Simulation summary

- Mg-substituted perovskite SrTiO3 (1 Mg on Sr sites per 4 formula units), stress-free, space group Pm: r²SCAN+rVV10 (remark: not checked against measurements) O contribution to the valence band maximum 0.97, Ti character of the CBM 0.95
- (Sr, Ta) co-doped rutile TiO2 with 1 Sr and 2 Ta on Ti sites in 8 formula units, most stable configuration found, cell and ions fully relaxed, Cm symmetry: r²SCAN+rVV10 (remark: not checked against measurements) O contribution to the valence band maximum 0.98, Ti character of the CBM 0.88, Ta character of the CBM 0.07, O character of the CBM 0.05
- In-doped anatase TiO2 with 2 In substituting for Ti and 1 oxygen vacancy per 16 formula units, most stable configuration found, stress-free, Pm symmetry: r²SCAN+rVV10 (remark: not checked against measurements) O contribution to the valence band maximum 0.95, Ti character of the CBM 0.98
- anatase TiO2 co-doped with 1 In and 1 Sb on Ti sites per 8 formula units, most stable configuration found, fully relaxed cell, P1 symmetry: r²SCAN+rVV10 (remark: not checked against measurements) O contribution to the valence band maximum 0.95, Ti character of the CBM 0.98
- rocksalt MgO with 4 Mg replaced by Be in a supercell of 16 formula units, single quasirandom supercell, space group P1, (111) film with in-plane lattice fixed to that of VN: r²SCAN+rVV10 (remark: not checked against measurements; for one orientation of the dopants) O contribution to the valence band maximum 0.97, O character of the CBM 0.50, Mg character of the CBM 0.31, Be character of the CBM 0.19
- perovskite SrTiO3 with 3 Ca for Sr in 8 formula units, one quasi-random cell, stress-free, space group Pm: r²SCAN+rVV10 (remark: not checked against measurements) O contribution to the valence band maximum 0.97, Ti character of the CBM 0.94
- perovskite SrTiO3 with 1 Ga for Ti and 1 Ta for Ti in 4 formula units, lowest arrangement found, stress-free, space group P4: r²SCAN+rVV10 (remark: not checked against measurements) O contribution to the valence band maximum 0.97, Ti character of the CBM 0.67, Ta character of the CBM 0.29
- rocksalt MgO with 2 Mg replaced by Be in a supercell of 16 formula units, single quasirandom supercell, space group P1, (001) film with in-plane lattice fixed to that of VN: r²SCAN+rVV10 (remark: not checked against measurements) O contribution to the valence band maximum 0.97, O character of the CBM 0.50, Mg character of the CBM 0.38, Be character of the CBM 0.12